## gallium(III) arsenide, As-As pair (As_Ga–As_Ga), q = +2
r2SCAN results
remark: such values missed their lab check, which had only other elements; one k-point can split like atoms by about 0.3 eV
initial-state Ga 2p binding-energy shift from the perfect crystal (one atom 3.3 Å from the defect's centre): 0.49 eV
initial-state Ga 2p binding-energy shift from the perfect crystal (one atom 3.5 Å from the defect's centre): 0.73 eV
initial-state Ga 2p binding-energy shift from the perfect crystal (mean over 4 atoms 5.3 Å from the defect's centre): 0.42 eV
initial-state Ga 2p binding-energy shift from the perfect crystal (mean over 2 atoms 6.2 Å from the defect's centre): 0.22 eV

## gallium(III) nitride, P-Be pair (P_N–Beᵢ), q = +2
r2SCAN results
remark: such values missed their lab check, which had only other elements
initial-state Ga 2p binding-energy shift from the perfect crystal (mean over 2 atoms 1.9 Å from the defect's centre): 1.13 eV
initial-state Ga 2p binding-energy shift from the perfect crystal (one atom 2.5 Å from the defect's centre): 1.47 eV
initial-state Ga 2p binding-energy shift from the perfect crystal (one atom 2.9 Å from the defect's centre): 1.02 eV
initial-state Ga 2p binding-energy shift from the perfect crystal (one atom 3.0 Å from the defect's centre): 0.77 eV
initial-state Ga 2p binding-energy shift from the perfect crystal (mean over 2 atoms 3.4 Å from the defect's centre): 1.24 eV
initial-state Ga 2p binding-energy shift from the perfect crystal (one atom 3.5 Å from the defect's centre): 0.68 eV

## CuAu-type InGaAs₂, Te-vacancy pair (Te_As–V_In), net charge -2 e, In/Ga ordering on alternate (001) planes, unlike the near-random real alloy
r2SCAN results
remark: such values missed their lab check, which had only other elements; one k-point can split like atoms by about 0.3 eV
initial-state Ga 2p binding-energy shift from the perfect crystal (mean over 2 atoms 3.3 Å from the defect's centre): -0.24 eV
initial-state In 3d binding-energy shift from the perfect crystal (one atom 3.4 Å from the defect's centre): -0.23 eV
initial-state In 3d binding-energy shift from the perfect crystal (mean over 2 atoms 4.2 Å from the defect's centre): -0.48 eV
initial-state Ga 2p binding-energy shift from the perfect crystal (mean over 2 atoms 4.2 Å from the defect's centre): -0.54 eV
initial-state Ga 2p binding-energy shift from the perfect crystal (mean over 2 atoms 4.3 Å from the defect's centre): -0.55 eV
initial-state In 3d binding-energy shift from the perfect crystal (one atom 4.9 Å from the defect's centre): -0.53 eV